Simulation summary

Task: estimate the TASK on r²SCAN+rVV10 geometries result for a short-circuited RuAl(110)/Hf0.5Zr0.5O2(001)/RuAl(110) capacitor with a ferroelectric Pca2_1 film (8 cation planes thick, ordered alloy, CsCl-type RuAl strained to fit the film, abrupt single-domain model, polarization counted from cubic fluorite, with 1/2 O added and 1/2 H added for each outermost cation at its top interface) (remark: not checked against measurements).
Answer: ferroelectric modulation of the two-interface mean electron barrier (P↑ minus P↓) 0.04 eV

Q: What does TASK on r²SCAN+rVV10 geometries give for a wurtzite AlN(0001) capacitor with short-circuited Pt(111) electrodes (8 cation planes thick, fcc Pt strained to fit the film, abrupt single-domain model, with 1/3 H added for each outermost cation at its top interface) (remark: not checked against measurements; an electrode reconstructed)?
A: The ferroelectric modulation of the two-interface mean electron barrier (P↑ minus P↓) is 0.03 eV.

Q: What does TASK on r²SCAN+rVV10 geometries give for a ferroelectric Pca2_1 Hf0.5Zr0.5O2(001) film sandwiched between N-terminated TiN(111) electrodes under short-circuit conditions (8 cation planes thick, ordered alloy, rock-salt TiN strained to fit the film, abrupt single-domain model, polarization counted from cubic fluorite, with 1/2 O added and 1/2 H added for each outermost cation at its top interface) (remark: not checked against measurements; an electrode reconstructed)?
A: The ferroelectric modulation of the two-interface mean electron barrier (P↑ minus P↓) is -1.68 eV.

Q: What does LDA on r²SCAN+rVV10 geometries give for a shorted capacitor of wurtzite Al0.67Sc0.33N (0001) between Ti-ended TiN(111) electrodes (8 cation planes thick, ordered alloy with zigzag chains of the rarer cation, rock-salt TiN strained to fit the film, single domain, with In in place of all the outermost cations at its top interface) (remark: not checked against measurements; the electrode is strained by up to 5.6%; an interface reacted)?
A: The ferroelectric modulation of the two-interface mean electron barrier (P↑ minus P↓) is -0.86 eV and the energy asymmetry between the polar states, E(Pup) − E(P_down) is -2.33 J/m^2.